r²SCAN+rVV10 gives the band of the wag of CH2 bonded to C and N (mixed with the umbrella of CH3 bonded to C; 3 modes per cell) at the reacting site after the step Ge-H* + Hf(NEtMe)4 → Ge-Hf(NEtMe)3* + HNEtMe on H-saturated Ge(100)-2×1 (two H per dimer, one on each Ge) (1.3 nm² cell) (remark: the product may have lower forms) an intensity-weighted mean harmonic frequency of 1373 cm⁻¹.

ωB97M-V//PBE0-D3(BJ) predicts that the gas-phase reaction PH2(tBu) + NH3 → PH2(NH2) + isobutane (remark: not checked against measurements) has a reaction enthalpy at 298 K of 0.3 kJ mol⁻¹, a free energy change ΔG for the reaction at 298 K, 1 bar of -5 kJ mol⁻¹, a free energy change ΔG for the reaction at 500 K, 1 bar of -8 kJ mol⁻¹ and a free energy change ΔG for the reaction at 700 K, 1 bar of -11 kJ mol⁻¹.